Computed values

LDA+SOC run on Rb2PdH6 [Fm-3m] finished: formation energy = -0.38 eV per atom
r2SCAN meta-GGA run on Cd5S2Se2Te [C2/m] (remark: doubtful: it includes the strain energy of another functional's geometry) finished: formation energy = -0.61 eV per atom
LDA (VWN) run on Sr2FeTaO6 [P4/mmm], +3% biaxial strain in the (001) plane finished: DOS near EF (about ±0.2 eV) = 0.312 states/eV per atom, degree of spin polarisation around EF = -43.98 %, largest on-site spin moment = 3.170 Bohr magnetons
r2SCAN meta-GGA run on ZrPdAuTl [F-43m] finished: DOS near EF (about ±0.2 eV) = 0.401 states/eV per atom, mean magnitude of the group velocity on the Fermi surface = 6.550 10⁵ m/s, modulus of rigidity (Hill average) = 16.61 GPa, modulus of elasticity (Hill average) = 47.89 GPa, single-crystal elastic constant C11 = 137.1 GPa, single-crystal elastic constant C12 = 136.6 GPa
AM05 run on Sc3Ti5N8 [R-3m] finished: calculated VBM–CBM gap = 0.00 eV
rMS-RPBEl run on ScTi3Bi2P2 [P3m1], ordered P3m1 structure with 26% unlike-atom pairs (remark: doubtful: it includes the strain energy of another functional's geometry) finished: energy per atom referenced to the P3m1-ordered phase with 24% unlike pairs = -0.993 meV atom⁻¹
DFT (PBEsol) run on Mo5V3 [Cmmm] finished: formation energy = -0.12 eV per atom
DD-RSH-CAM run on GaAlPAs [Pmm2], +1.5% biaxial strain parallel to (100) finished: calculated VBM–CBM gap = 1.76 eV
HSE06 hybrid DFT run on Sc3HfCd4 [P4/mmm] finished: lowest ω_opt(Γ) (< 0 if imaginary) = 64.86 1/cm
r2SCAN+D3(BJ) run on AlAsSe [P21/m] finished: electron band mass = 0.28 mₑ
SCAN run on TaPt4S7Se3 [P3m1] finished: calculated VBM–CBM gap = 0.00 eV
SCAN run on Au2CdGeSe2Te2 [Fmm2] (remark: doubtful: it includes the strain energy of another functional's geometry) finished: formation energy = -0.16 eV per atom